Computed values

- ordered Ga₀.₇₅Al₀.₂₅As (space group P3m1, No. 156): PBEsol ρ 4.887 g cm⁻³, avg. NN distance rNN 2.451 Å, length of lattice vector a 3.996 Å, cell length c 13.16 Å, average distance from the As site to its 4 nearest neighbors 2.454 Å
- NiAs-type TiAs (space group P63/mmc): PBEsol ρ 5.954 g cm⁻³, avg. NN distance rNN 2.578 Å, length of lattice vector a 3.606 Å, cell length c 6.083 Å, average distance from the Ti site to its 8 nearest neighbors 2.694 Å [measured: a = 3.645, c = 6.109 Å (B8_1, high temperature phase)]
- ScHgInC2 (space group P-4m2): PBE ρ 7.020 g cm⁻³, avg. NN distance rNN 2.400 Å, length of lattice vector a 4.011 Å, cell length c 5.651 Å, average distance from the Hg site to its 4 nearest neighbors 2.362 Å
- Zn5Si (space group R32): PBE ρ 5.979 g cm⁻³, avg. NN distance rNN 2.596 Å, length of lattice vector a 4.458 Å, cell length c 17.19 Å, average distance from the Si site to its 6 nearest neighbors 2.630 Å
- SbAlPAs (space group Pmm2, No. 25): PBEsol ρ 4.963 g cm⁻³, avg. NN distance rNN 2.554 Å, length of lattice vector a 3.915 Å, cell parameter along the b axis 5.286 Å, cell length c 4.117 Å, average distance from the Sb site to its 4 nearest neighbors 2.669 Å
- LiCuB₂C₂ (space group Imm2, No. 44): PBEsol ρ 3.993 g cm⁻³, avg. NN distance rNN 1.753 Å, length of lattice vector a 2.766 Å, cell length c 4.732 Å, average distance from the Cu site to its 18 nearest neighbors 2.575 Å
- Fe₂PtNi (space group P3m1, No. 156): PBE ρ 11.71 g cm⁻³, avg. NN distance rNN 2.560 Å, length of lattice vector a 2.651 Å, cell length c 8.514 Å, average distance from the Fe site to its 12 nearest neighbors 2.626 Å
- KScSn₂O₆ (space group P4/mmm, No. 123): PBE ρ 5.254 g cm⁻³, avg. NN distance rNN 2.174 Å, length of lattice vector a 4.029 Å, cell length c 8.128 Å, average distance from the Sn site to its 6 nearest neighbors 2.044 Å